Compound; Space group; Case; Method; Remark; log₁₀ solubility of N (N/host atomic ratio) at 100 °C; log₁₀ solubility of N (N/host atomic ratio) at 400 °C; log₁₀ solubility of N (N/host atomic ratio) at 800 °C
titanium disilicide; Cmcm; N at an interstitial site (N_i), p(N2) = 1 bar, compound formation neglected; PBEsol on rescaled r2SCAN geometries; not checked against measurements; -18.1; -12.3; -9.5
AlTa2C; P6_3/mmc; N at an interstitial site (N_i), in 1 bar NH3 + 1 bar H2, provided no compound precipitates; PBEsol on rescaled r2SCAN geometries; "not checked against measurements; beyond the dilute limit, so only a formal value"; 9.3; 5.4; 3.8
Ti2AlC; P63/mmc; interstitial N, under 1 bar each of NH3 and H2, if no compound forms; RPBE on rescaled r2SCAN geometries; "not checked against measurements; beyond the dilute limit, so only a formal value"; 4.7; 2.9; 2.3